Computed values

Within PBE0-D3(BJ) on r2SCAN+rVV10 geometries, the reaction Si-O + HF → Si-F + H-O of one molecule with one Si-O bond in ordinary-density a-SiO2 constructed with a bond-switching algorithm (lowest value found among bonds of this type) (remark: barely checked against measurements; the glass is a bond-switching model; probably about 0.2 eV too low, to judge by coupled cluster on molecules; the attacked bond doesn't fully break) is found to have a transition-state energy relative to the gas-phase molecule and pristine glass of 0.27 eV.

The reaction N-H* + HfCl4 → N-HfCl3* + HCl at a full inhibitor layer of 1,2-ethanedithiol (bound by ethanedithiol + NH2* → C2H5S2* + NH3; 3.4 per nm²), less one molecule per cell, on amorphous Si3N4 with 4.3 NH2 and 4.3 NH per nm² (1.16 nm² cell) was studied in ωB97M-V//r2SCAN+rVV10 (remark: not checked against measurements; a lower path may exist; an unconfirmed saddle; its edge-sharing tetrahedra may be unusually reactive; one patch of a glass that a learned potential made; the reference layer relaxed to a lower form; the slab has a lower form), where its ETS − E(separated reactants) equals 0.31 eV, its barrier height measured from the adsorbed state equals 1.80 eV and its transition-state destabilization by the inhibitor (positive if raised), inhibited minus uninhibited surface at their respective best sites equals 1.64 eV.